DFT results

According to HSE06 with spin-orbit coupling, Pb3BiAuS5 in Cm has a coefficient of the k-linear term in the conduction-band-edge spin splitting calculated with HSE06 of 0.38 eV Å, an overall weight of one spin axis in the CB-edge spin texture with the HSE06 hybrid functional of 69 %, a difference between the minimum direct gap and the fundamental gap (HSE06+SOC) of 0.14 eV, an overall weight of one spin axis in the VB-edge spin texture with the HSE06 hybrid functional of 67 %, a valley splitting Δv of the valence band edge at the HSE06 level of 0.000 meV and a Rashba contribution to the spin texture at the conduction band edge (HSE06) of 16 %.
At the HSE06 with spin-orbit coupling level, Pb3AsF3 in P3m1 shows a coefficient of the k-linear term in the conduction-band-edge spin splitting calculated with HSE06 of 0.69 eV Å, an overall weight of one spin axis in the CB-edge spin texture with the HSE06 hybrid functional of 50 %, a difference between the minimum direct gap and the fundamental gap (HSE06+SOC) of 0.26 eV, an overall weight of one spin axis in the VB-edge spin texture with the HSE06 hybrid functional of 50 %, a valley splitting Δv of the valence band edge at the HSE06 level of 0.000 meV and a Rashba contribution to the spin texture at the conduction band edge (HSE06) of 48 %.
According to HSE06 with spin-orbit coupling, TlBaPbBiAsF₅ in R3m has a coefficient of the k-linear term in the conduction-band-edge spin splitting calculated with HSE06 of 2.32 eV Å, an overall weight of one spin axis in the CB-edge spin texture with the HSE06 hybrid functional of 50 %, a difference between the minimum direct gap and the fundamental gap (HSE06+SOC) of 0.00 eV, an overall weight of one spin axis in the VB-edge spin texture with the HSE06 hybrid functional of 50 %, a valley splitting Δv of the valence band edge at the HSE06 level of 0.000 meV and a Rashba contribution to the spin texture at the conduction band edge (HSE06) of 100 %.
At the HSE06 with spin-orbit coupling level, CsPbF₃ in Amm2 shows a coefficient of the k-linear term in the conduction-band-edge spin splitting calculated with HSE06 of 1.76 eV Å, an overall weight of one spin axis in the CB-edge spin texture with the HSE06 hybrid functional of 54 %, a difference between the minimum direct gap and the fundamental gap (HSE06+SOC) of 0.03 eV, an overall weight of one spin axis in the VB-edge spin texture with the HSE06 hybrid functional of 54 %, a valley splitting Δv of the valence band edge at the HSE06 level of 0.000 meV and a Rashba contribution to the spin texture at the conduction band edge (HSE06) of 79 %.
At the HSE06 with spin-orbit coupling level, Sr₂SnAsF₃ in P3m1 shows a coefficient of the k-linear term in the conduction-band-edge spin splitting calculated with HSE06 of 0.10 eV Å, an overall weight of one spin axis in the CB-edge spin texture with the HSE06 hybrid functional of 50 %, a difference between the minimum direct gap and the fundamental gap (HSE06+SOC) of 0.00 eV, a valley splitting Δv of the valence band edge at the HSE06 level of 0.000 meV, a Rashba contribution to the spin texture at the conduction band edge (HSE06) of 100 % and a HSE06 Rashba fraction of the VBM spin texture of 0.00 %.
At the HSE06 with spin-orbit coupling level, Bi₂PTe₃IBr₂ in P31m shows a coefficient of the k-linear term in the conduction-band-edge spin splitting calculated with HSE06 of 2.10 eV Å, an overall weight of one spin axis in the CB-edge spin texture with the HSE06 hybrid functional of 50 %, a difference between the minimum direct gap and the fundamental gap (HSE06+SOC) of 0.02 eV, an overall weight of one spin axis in the VB-edge spin texture with the HSE06 hybrid functional of 50 %, a valley splitting Δv of the valence band edge at the HSE06 level of 0.000 meV and a Rashba contribution to the spin texture at the conduction band edge (HSE06) of 100 %.
At the HSE06 with spin-orbit coupling level, LiPbAt₃ in P3m1 shows a coefficient of the k-linear term in the conduction-band-edge spin splitting calculated with HSE06 of 0.11 eV Å, an overall weight of one spin axis in the CB-edge spin texture with the HSE06 hybrid functional of 50 %, a difference between the minimum direct gap and the fundamental gap (HSE06+SOC) of 0.00 eV, an overall weight of one spin axis in the VB-edge spin texture with the HSE06 hybrid functional of 50 %, a valley splitting Δv of the valence band edge at the HSE06 level of 0.000 meV and a Rashba contribution to the spin texture at the conduction band edge (HSE06) of 100 %.
According to HSE06 with spin-orbit coupling, Bi₂O₂(TeO₃) in Cm has a coefficient of the k-linear term in the conduction-band-edge spin splitting calculated with HSE06 of 0.66 eV Å, an overall weight of one spin axis in the CB-edge spin texture with the HSE06 hybrid functional of 57 %, a difference between the minimum direct gap and the fundamental gap (HSE06+SOC) of 0.78 eV, an overall weight of one spin axis in the VB-edge spin texture with the HSE06 hybrid functional of 67 %, a valley splitting Δv of the valence band edge at the HSE06 level of 0.000 meV and a Rashba contribution to the spin texture at the conduction band edge (HSE06) of 86 %.
At the HSE06 with spin-orbit coupling level, Pb₂BiAsF₄ in P3m1 shows a coefficient of the k-linear term in the conduction-band-edge spin splitting calculated with HSE06 of 2.35 eV Å, an overall weight of one spin axis in the CB-edge spin texture with the HSE06 hybrid functional of 50 %, a difference between the minimum direct gap and the fundamental gap (HSE06+SOC) of 0.00 eV, an overall weight of one spin axis in the VB-edge spin texture with the HSE06 hybrid functional of 50 %, a valley splitting Δv of the valence band edge at the HSE06 level of 0.000 meV and a Rashba contribution to the spin texture at the conduction band edge (HSE06) of 100 %.
At the HSE06 with spin-orbit coupling level, (NH₄)₃Pb₃BiTe₄F₄ in P3m1 shows a coefficient of the k-linear term in the conduction-band-edge spin splitting calculated with HSE06 of 3.21 eV Å, an overall weight of one spin axis in the CB-edge spin texture with the HSE06 hybrid functional of 50 %, a difference between the minimum direct gap and the fundamental gap (HSE06+SOC) of 0.00 eV, an overall weight of one spin axis in the VB-edge spin texture with the HSE06 hybrid functional of 50 %, a valley splitting Δv of the valence band edge at the HSE06 level of 0.000 meV and a Rashba contribution to the spin texture at the conduction band edge (HSE06) of 100 %.
According to HSE06 with spin-orbit coupling, SbAsTe₂S in R3m has a coefficient of the k-linear term in the conduction-band-edge spin splitting calculated with HSE06 of 3.64 eV Å, an overall weight of one spin axis in the CB-edge spin texture with the HSE06 hybrid functional of 50 %, a difference between the minimum direct gap and the fundamental gap (HSE06+SOC) of 0.00 eV, an overall weight of one spin axis in the VB-edge spin texture with the HSE06 hybrid functional of 50 %, a valley splitting Δv of the valence band edge at the HSE06 level of 0.000 meV and a Rashba contribution to the spin texture at the conduction band edge (HSE06) of 100 %.
According to HSE06 with spin-orbit coupling, FrPbF₃ in R3m has a coefficient of the k-linear term in the conduction-band-edge spin splitting calculated with HSE06 of 1.59 eV Å, an overall weight of one spin axis in the CB-edge spin texture with the HSE06 hybrid functional of 50 %, a difference between the minimum direct gap and the fundamental gap (HSE06+SOC) of 0.02 eV, an overall weight of one spin axis in the VB-edge spin texture with the HSE06 hybrid functional of 50 %, a valley splitting Δv of the valence band edge at the HSE06 level of 0.000 meV and a Rashba contribution to the spin texture at the conduction band edge (HSE06) of 100 %.